Simulation summary

compound & symmetry & theory & remark & result \\
\hline
LiCaMgSiN3 & C2/m & r2SCAN & - & electron effective mass along b 0.48 m_e; electron m* at 38° relative to the a–b plane normal 1.5 m_e; electron m* at 38° relative to the a axis 6.0 m_e \\
NpIn₃Br₇ & Cm & r²SCAN+rVV10 & - & electron effective mass along b 5.2 m_e; electron m* at 10° relative to the a axis 12 m_e; electron m* at 10° relative to the a–b plane normal 20 m_e \\
Fe₂La₂BaO₇ & I4/mmm & r²SCAN+U & - & conduction-band effective mass parallel to the ab plane 18 m_e; electron effective mass along c 17 m_e \\
C₈H₁₇ClF₂N₃O₂P & P1̄ & r²SCAN+rVV10 & - & electron m* at 13° relative to the a axis 20 m_e; electron m* at 13° relative to the a–b plane normal 32 m_e \\
Li6CuB4O10 & P1 & r2SCAN & - & electron m* at 20° relative to [11̄0] 11 m_e; electron m* at 12° relative to the a–b plane normal 38 m_e \\
Ta₆BaO₁₆ & Amm2 & r2SCAN & - & electron effective mass along a 0.37 m_e; electron effective mass along b 0.91 m_e; electron effective mass along c 3.5 m_e \\
SmCuS2 & P21/c & r2SCAN & - & electron effective mass along b 0.36 m_e; electron m* at 19° relative to [101] 0.37 m_e; electron m* at 20° relative to the a axis 1.2 m_e \\
FeLiNa₃H₆ & R3̄m & r2SCAN & - & conduction-band effective mass parallel to the ab plane 1.0 m_e; electron effective mass along c 0.87 m_e \\
Cs4PoO4 & P-1 & r²SCAN+rVV10 & - & electron m* at 16° relative to the a–b plane normal 2.7 m_e; electron m* at 12° relative to the a axis 3.2 m_e; electron effective mass m* along a direction tilted 5° from the reciprocal axis b* 13 m_e \\
NpAgCs₂O₆ & I4/mmm & r2SCAN & Its Ag is formally divalent, but has no moment here. Opposed spins weren't tried, and may lie lower and have a far wider gap, so this state and its values may be false & conduction-band effective mass parallel to the ab plane 0.90 m_e \\
CsSb₄O₆Br & P6/mmm & r²SCAN+rVV10 & - & conduction-band effective mass parallel to the ab plane 0.60 m_e; electron effective mass along c 2.7 m_e \\
ordered Cd₀.₅Zn₀.₅O & Cm & r2SCAN & - & electron m* at 30° relative to the a–b plane normal 0.12 m_e; electron mass transverse to that direction 0.14 m_e \\